DFT results

Q: What does QSGW give for In2HfTe4 [P-3m1]?
A: The minimum vertical gap E_g,dir in qsGW is 1.44 eV.

Task: estimate the r²SCAN+rVV10 result for NaLiSiB3 [R-3m].
Answer: atomic volume 13.8 Å³ per atom

Task: estimate the r2SCAN meta-GGA result for PbW2O8 [P213].
Answer: atomic volume 18.1 Å³ per atom

Q: What does r2SCAN meta-GGA give for BaPt [P63/mmc]?
A: The ΔH_f is -0.89 eV per atom.